First-principles data

At the CHGNet 0.3.0 (machine-learned potential) level, tetragonal Ta₄MoWCo₂ intermetallic (P4/mmm) ((110) plane strained biaxially by +2.25%) shows a volume per atom of 16.1 Å³ per atom.